Calculated properties

Calculations on L10 PdMn with r²SCAN yield a mass per unit volume of 9.12 g/cm3, a cohesive energy of 4.21 eV/atom and a D(EF) of 0.115 per eV per atom.